According to r2SCAN, ordered CoGa$_{0.5}$Al$_{0.5}$(110) surface [P4/mmm] (remark: on (110), N next to Al and Co, H to Co) has a barrier to splitting adsorbed NH3 in r2SCAN of 1.08 eV, a barrier to splitting gaseous NH3 in r2SCAN of 0.40 eV, an energy of NH3's fragments side by side in r2SCAN of -0.49 eV and a transition-state energy for splitting NH3 in r2SCAN of 0.4 eV.
According to r2SCAN, Ti$_{3}$NbIn$_{2}$N$_{2}$(0001) surface [P3m1] (remark: on the Ti side of (0001), next to Ti) has a barrier to splitting adsorbed NH3 in r2SCAN of 0.48 eV, an energy of NH3's fragments side by side in r2SCAN of -3.00 eV and a transition-state energy for splitting NH3 in r2SCAN of -0.456 eV.